Computed values

crystal & space group & method & result \\
\hline
Rb2USe2Br2 & No. 139 & r2SCAN+rVV10 & nearest-neighbour bond length d(U–Se) 2.75 Å; nearest-neighbour bond length d(U–Br) 2.90 Å; nearest-neighbour bond length d(Rb–Br) 3.39 Å \\
Rb$_{3}$Tl$_{4}$Cl$_{8}$ & C2/m & r2SCAN+rVV10 & Bader partial charge averaged over Rb sites 0.86 e; Bader partial charge averaged over Tl sites 0.81 e; Bader partial charge averaged over Cl sites -0.72 e \\
Ba2Ca2Bi2S & I4/mmm & r2SCAN+rVV10 & calculated direct gap E$_{g}$,dir with spin-orbit coupling included 0.28 eV \\
CuAl & P4/mmm & r²SCAN & ε″ (interband, 3 eV) 12; ε″ (interband, 5 eV) 5.2 \\
Li2Fe2Mo3O12 & Pbcn & r2SCAN+U & Weiss constant θ -11 K \\
RaSeO$_{3}$ & P2$_{1}$/m & r²SCAN & Bader partial charge averaged over Ra sites 1.71 e; Bader partial charge averaged over Se sites 1.97 e; Bader partial charge averaged over O sites -1.23 e \\
Na2Sr2USe6 & No. 12 & r2SCAN+rVV10 shifted to the HSE06 gap & calculated absorption onset energy minus bandgap 0.39 eV; photon energy at which the direct absorption coefficient reaches 10 μm⁻¹ 2.41 eV; direct absorption coefficient at 589 nm 0.35 per μm; maximum theoretical PV efficiency for a 0.5-micrometer-thick absorber (direct absorption only) 16.7 % \\
BaAg2GeTe3S & P1 & r2SCAN+rVV10 & Bader partial charge averaged over Ag sites 0.19 e; Bader partial charge averaged over Ba sites 1.46 e; Bader partial charge averaged over Ge sites 0.70 e; Bader partial charge averaged over Te sites -0.54 e; Bader partial charge averaged over S sites -0.91 e \\
TlEuMo2O8 & Pbcn & r²SCAN & shear modulus G 14.9 GPa; Young's modulus (Y) 39.4 GPa; Poisson's ratio 0.33; crystallographic density D$_{x}$ 5.79 g/cm³; hydrostatic bulk modulus 33.7 GPa; universal anisotropy factor A$_{U}$ 2.3 \\
rhombohedral gallium fluoride & - & r²SCAN & electron density-of-states effective mass 0.51 mₑ; CB effective density of states at room temperature 9.2e+18 cm⁻³; hole effective mass m$_{p}$* 8.6 mₑ; valence band DOS mass 20 mₑ; effective DOS N$_{v}$ (T = 300 K) 2.2e+21 cm⁻³; E(VB) − E(VB−1) 0.00 eV \\
LiCoCl3 & P21/m & r2SCAN+U+rVV10 shifted to the HSE06 gap & refractive index in the long-wavelength limit 1.71; ion-clamped dielectric constant 2.94; real refractive index (589 nm) 1.74; double refraction at long wavelengths 0.021; 589 nm birefringence 0.024; Abbe value 37 \\
Ti$_{4}$CuZnN$_{2}$ & P-6m2 & r²SCAN & Bader partial charge averaged over Ti sites 1.45 e; Bader partial charge averaged over Cu sites -1.05 e; Bader partial charge averaged over Zn sites -0.94 e; Bader partial charge averaged over N sites -1.90 e \\
AgCu$_{2}$TaS$_{4}$ & I-42m & r²SCAN & nearest-neighbour bond length d(Ta–S) 2.30 Å; nearest-neighbour bond length d(Cu–S) 2.31 Å; nearest-neighbour bond length d(Ag–S) 2.53 Å \\
La$_{7}$Ir$_{2}$Sn$_{2}$ & Imm2 & r²SCAN & La 5d partial density of states at the Fermi level per eV per La atom 1.06; La 4f partial density of states at the Fermi level per eV per La atom 0.098; Ir 5d partial density of states at the Fermi level per eV per Ir atom 0.26; Sn 5s partial density of states at the Fermi level per eV per Sn atom 0.015; Sn 5p partial density of states at the Fermi level per eV per Sn atom 0.24 \\
Ag2Au8In & C2/m & r²SCAN & absorptive part ε$_{2}$ of the interband dielectric function averaged from 800 to 2500 nm 41 \\
barium hexatitanate & P-1 & r²SCAN & formation energy from the elements -3.36 eV/atom \\
CaAu$_{2}$ZnAl & I-4m2 & r²SCAN & DOS at the Fermi level (SOC included) 0.45 per eV per atom \\
La$_{2}$RhCu$_{3}$As$_{4}$ & P-4m2 & r²SCAN & abs. cross section per particle volume (small sphere in water, 400–700 nm) 17 μm²/μm³; abs. cross section per particle volume (small sphere in water, 700–1350 nm) 6.8 μm²/μm³ \\
La$_{9}$Sb$_{16}$Br$_{3}$ & P6$_{3}$/m & r2SCAN+rVV10 & Bader partial charge averaged over La sites 1.57 e; Bader partial charge averaged over Sb sites -0.75 e; Bader partial charge averaged over Br sites -0.70 e \\
HfTa$_{4}$Mn$_{5}$ & P4/mmm & r²SCAN & intraband plasma frequency 4.12 eV; Fermi velocity v$_{F}$ (rms) 4.90 ×10⁵ m/s; λ × ρ$_{0}$ 16.5 ×10⁻¹⁶ Ω m²; minimum plasma energy ħω_p 3.56 eV; max. plasma freq. 4.37 eV; resistivity–mean free path product along the best axis 15.2 ×10⁻¹⁶ Ω m² \\
Sr$_{4}$GaGe$_{3}$ & Pmm2 & r²SCAN & ε″ (interband, 0.5 eV) 8.6; ε″ (interband, 0.75 eV) 7.6; ε″ (interband, 1 eV) 8.8; ε″ (interband, 1.25 eV) 8.2; ε″ (interband, 1.5 eV) 8.2; ε″ (interband, 2 eV) 11 \\
RbLuS$_{2}$ & R-3m & r2SCAN+rVV10 & electron density-of-states effective mass 1.3 mₑ; CB effective density of states at room temperature 3.6e+19 cm⁻³; CB1–CB2 separation 2.45 eV; hole effective mass m$_{p}$* 0.80 mₑ; valence band DOS mass 1.7 mₑ; effective DOS N$_{v}$ (T = 300 K) 5.5e+19 cm⁻³ \\
MgAg$_{4}$Al$_{2}$ & R-3m & r²SCAN & D(E$_{F}$) 0.26 per eV per atom \\
CaAgZnGa$_{2}$ & I-4m2 & r²SCAN & D(E$_{F}$) 0.40 per eV per atom \\